Crystal, System, Method, Remark, "log10 uptake-rate ratio, Pt(111) over SiO2, at 250 °C (lower bound)", "Upper bound on log10 of the uptake-rate ratio, Pt(111) to SiO2, at 250 °C"
"pair of bare Pt(111) and, as its reference, amorphous SiO2 with 4.1 OH/nm²", "initial uptake of tricarbonyl(trimethylenemethane)ruthenium after the inhibitor (dimethylamino)trimethylsilane (100 Pa; a layer with a one-molecule gap in each cell wherever it stays), p_precursor = 10 Pa", transition-state theory on r²SCAN+rVV10 (no better than guessing on published processes), "this method missed its lab check on sticking probabilities; first steps on ideal surfaces, not a film's selectivity; one patch of a glass that a learned potential made; the limits are for a further step that takes 1 s or no time; the reference surface relaxed to a lower form; the slab has a lower form; this approach missed its lab check on selectivity; uptake on Pt(111) may be too high; uptake on SiO2 is rough", 15.7, 17.4